First-principles data

GGA-PBEsol run on orthorhombic RuB2, (100)-oriented surface, d_slab = 5.7 Å finished: electron work function = 5.14 eV
GGA-PBE run on HfCoSi in F-43m, #216, (110)-oriented surface, d_slab = 10.2 Å finished: magnetization M = 0.00 Bohr magnetons per atom
PBE+D3(BJ) run on BaHCl, (100)-oriented slab, ~9 Å thick finished: electron affinity = 1.24 eV
GGA-PBE run on LaFe2Si2 in I4/mmm, #139, (101)-oriented surface, d_slab = 15.0 Å (remark: doubtful) finished: electron work function = 4.45 eV
optB86b-vdW run on HfMo in Cmmm, (010) surface, 12.3 Å film finished: density of states within about 0.2 eV of the Fermi energy = 1.026 states/eV per atom
PET-OMat-S (machine-learned potential) run on PtNiSi in P3m1, #156 finished: Hill-averaged shear modulus G_H = 56.30 GPa, Hill Young's modulus E_H = 151.7 GPa, elastic tensor component C11 = 286.7 GPa, elastic tensor component C12 = 157.1 GPa, elastic tensor component C13 = 130.4 GPa, elastic tensor component C33 = 164.0 GPa
r²SCAN run on HfMoN2 in P3m1, #156, zirconium replacing hafnium, 1/9 substitution finished: density of states within about 0.4 eV of the Fermi energy = 0.516 states/eV per atom
HSEsol run on KSnAs in P63mc finished: calculated minimum direct band gap = 0.816 eV